[r2SCAN meta-GGA] FeGa4N5 (space group C2): mass density = 5.91 g/cm³, ΔE vs. competing phases = 34 meV/atom, cohesive energy (E_coh) = 4.51 eV per atom
[r2SCAN meta-GGA] Ba4SnTeS4 (space group P21/m): mass density = 4.63 g/cm³, cohesive energy (E_coh) = 4.53 eV per atom
[r2SCAN+U+rVV10] KMnO2 (space group Pmmn): mass density = 4.04 g/cm³, ΔE vs. competing phases = -84 meV/atom
[DFT (PBE)] Li4CuB4 (space group P-3m1): mass density = 2.20 g/cm³, ΔE vs. competing phases = 60 meV/atom, cohesive energy (E_coh) = 3.98 eV per atom, D(EF) = 0.19 per eV per atom
[DFT (PBEsol)] MoB3 (molybdenum triboride) (space group P-6m2): mass density = 6.20 g/cm³, D(EF) = 0.29 per eV per atom
[r2SCAN meta-GGA] beta-lithium orthoarsenate: mass density = 3.20 g/cm³, cohesive energy (E_coh) = 4.46 eV per atom [measured: density 3.07 g/cm³ (orthorhombic, 288 K)]
[r2SCAN meta-GGA] CuAu-ordered copper aluminium disulphide: mass density = 3.50 g/cm³, ΔE vs. competing phases = 13 meV/atom, cohesive energy (E_coh) = 4.31 eV per atom [measured: CuAlS2 (chalcopyrite, I-42d): density 3.47 g/cm³]
[r2SCAN meta-GGA] TiNiPd2 (space group Cmcm), ISPIN = 1: mass density = 9.69 g/cm³, cohesive energy (E_coh) = 4.93 eV per atom, D(EF) = 0.38 per eV per atom
[r2SCAN+rVV10] Mn2SbN3 (space group Cmc21): mass density = 5.63 g/cm³, ΔE vs. competing phases = 300 meV/atom, cohesive energy (E_coh) = 4.17 eV per atom
[r2SCAN meta-GGA] BaCu2P4 (space group Cmce): mass density = 4.87 g/cm³, ΔE vs. competing phases = 35 meV/atom, cohesive energy (E_coh) = 3.89 eV per atom, D(EF) = 0.10 per eV per atom
[r2SCAN+U] TlMnCl3 (thallium manganese trichloride) (space group Pnma): mass density = 4.81 g/cm³, ΔE vs. competing phases = 9 meV/atom [measured: TlMnCl3 (phase not stated): density 4.76 g/cm³ (immersion in toluene)]
[r2SCAN+U] CoO (space group P63/mmc): mass density = 6.41 g/cm³ [measured: CoO (cubic, Fm-3m): density 6.43 g/cm³]
[r2SCAN meta-GGA] Hf2Rh2In (space group P4/mbm): mass density = 12.27 g/cm³, ΔE vs. competing phases = 27 meV/atom, cohesive energy (E_coh) = 5.98 eV per atom, D(EF) = 0.55 per eV per atom
[r2SCAN meta-GGA] LaNiIrAs2 (space group P4/nmm): mass density = 9.88 g/cm³, ΔE vs. competing phases = 8 meV/atom, cohesive energy (E_coh) = 5.20 eV per atom, D(EF) = 0.47 per eV per atom
[DFT (PBE)] BaCa2Br6 (space group P-31m): mass density = 3.40 g/cm³, ΔE vs. competing phases = 21 meV/atom, cohesive energy (E_coh) = 3.67 eV per atom
[r2SCAN meta-GGA] Co3CrO5(OH)3 (space group Pm): mass density = 5.42 g/cm³, ΔE vs. competing phases = 32 meV/atom, cohesive energy (E_coh) = 4.56 eV per atom
[r2SCAN meta-GGA] Sc5NiSi2 (space group Cmcm): mass density = 3.64 g/cm³, ΔE vs. competing phases = 37 meV/atom, cohesive energy (E_coh) = 4.89 eV per atom, D(EF) = 0.49 per eV per atom
[r2SCAN meta-GGA] Li2Fe11Pd3N4 (space group Pmmm): mass density = 7.40 g/cm³, cohesive energy (E_coh) = 4.50 eV per atom, D(EF) = 0.333 per eV per atom
[r2SCAN meta-GGA] Na6Fe4O9 (space group C2): mass density = 3.40 g/cm³, ΔE vs. competing phases = 110 meV/atom, cohesive energy (E_coh) = 4.30 eV per atom
[r2SCAN meta-GGA] CaPdCd2 (space group Cmcm): mass density = 6.94 g/cm³, cohesive energy (E_coh) = 2.61 eV per atom, D(EF) = 0.50 per eV per atom
[r2SCAN+D4] P4O9 (tetraphosphorus nonaoxide) (space group R-3): mass density = 2.60 g/cm³, ΔE vs. competing phases = 61 meV/atom
[r2SCAN+rVV10] CsCr3As3 (space group P21/m): mass density = 4.97 g/cm³, ΔE vs. competing phases = 105 meV/atom, cohesive energy (E_coh) = 3.34 eV per atom, D(EF) = 0.31 per eV per atom
[r2SCAN meta-GGA] UFe2SiC (space group Cmcm): mass density = 9.46 g/cm³, ΔE vs. competing phases = 8 meV/atom, cohesive energy (E_coh) = 5.71 eV per atom, D(EF) = 0.70 per eV per atom
[DFT (PBE)] Sc3Zr2TiSi4 (space group P-4n2): mass density = 4.30 g/cm³, ΔE vs. competing phases = 50 meV/atom, cohesive energy (E_coh) = 5.61 eV per atom, D(EF) = 0.82 per eV per atom
[r2SCAN meta-GGA] LiAgF4 (space group C2/c): mass density = 4.42 g/cm³, ΔE vs. competing phases = -48 meV/atom, cohesive energy (E_coh) = 3.22 eV per atom
[r2SCAN meta-GGA] cubic double perovskite Ba2CaMoO6: mass density = 5.70 g/cm³, ΔE vs. competing phases = -46 meV/atom, cohesive energy (E_coh) = 5.83 eV per atom
[DFT (PBE)] RbKTe (space group P4/nmm): mass density = 3.06 g/cm³, ΔE vs. competing phases = 26 meV/atom, cohesive energy (E_coh) = 2.35 eV per atom
[r2SCAN meta-GGA] Cs2NaCoAs2 (space group C2/m): mass density = 4.53 g/cm³, ΔE vs. competing phases = 88 meV/atom, cohesive energy (E_coh) = 2.54 eV per atom
[DFT (PBE)] BeP2 (space group I41/amd): mass density = 2.49 g/cm³, cohesive energy (E_coh) = 3.86 eV per atom, D(EF) = 0.02 per eV per atom [measured: BeP2 (phase not stated): density 2.49 g/cm³]
[r2SCAN meta-GGA] LuMn5Bi6 (space group C2/m): mass density = 9.22 g/cm³, ΔE vs. competing phases = 47 meV/atom, cohesive energy (E_coh) = 2.99 eV per atom, D(EF) = 0.33 per eV per atom
[DFT (PBE)] cubic Laves phase ScIr2: mass density = 14.06 g/cm³, ΔE vs. competing phases = -5 meV/atom, cohesive energy (E_coh) = 7.01 eV per atom, D(EF) = 0.66 per eV per atom
[r2SCAN+rVV10] ordered Cs0.75Rb0.25Te (space group P-6m2): mass density = 4.14 g/cm³, ΔE vs. competing phases = 52 meV/atom, cohesive energy (E_coh) = 2.68 eV per atom